DFT results

TiSi2(001) (Strukturbericht C54, clean surface), surface Si atom (bonded to Si and 4 Ti, and to Si of the adsorbate; level with the adsorbate-free surface's top heavy atom; one of 2 alike) beside reacted SiH2Cl2 (split into SiH2 (on Si and Ti) and 2 × Cl (on Ti)), adsorbate coverage of 0.64 per nm²
functional: r²SCAN+rVV10
remark: the thin slab distorts; the surface is metastable, as it has a lower form; other products may be lower
Si-Si bond distance: 2.58 Å
minimum Si–Ti bond length: 2.60 Å
longest Si–Ti bond length: 2.83 Å
silicon–silicon bond length to the adsorbed species: 2.31 Å

Si, Bi_{Si}-Si_{i} complex, defect charge 0, Cs point symmetry
functional: PBEsol at r²SCAN's lattice
remark: further local modes may be missing
d_min(Si–Si) at the defect (cell of 64 lattice sites, single k-point): 2.282 Å

pristine NiSi(010) in the Pnma setting with b as the smallest lattice parameter, surface Si atom (bonded to Si and 3 Ni, and to 2 O of the adsorbate; 0.6 Å above the adsorbate-free surface's top heavy atom) beside reacted RuO4 (split into O3Ru (on Ni and Si) and O (on Si)), adsorbate coverage of 0.89 per nm²
functional: r²SCAN+rVV10
remark: the thin slab distorts; the surface is metastable, as it has a lower form; other products may be lower
Si-Si bond distance: 2.41 Å
minimum Si–Ni bond length: 2.42 Å
longest Si–Ni bond length: 2.55 Å
shortest Si–O_ads bond distance: 1.65 Å
longest surface–adsorbate Si–O bond: 1.69 Å

(2×1)-reconstructed Si0.5Ge0.5(100) with each dimer atom capped by a single H, surface Si atom (bonded to Si and Ge, and to 2 O of the adsorbate; level with the adsorbate-free surface's top heavy atom) beside intact adsorbed O3, adsorbate coverage of 0.82 per nm²
functional: r²SCAN+rVV10
remark: one random arrangement of the alloy; at best metastable, as a reacted form is lower; a bond of the surface opens
Si-Si bond distance: 2.35 Å
d_Si-Ge: 2.39 Å
bond length between surface Si and adsorbate O: 1.70 Å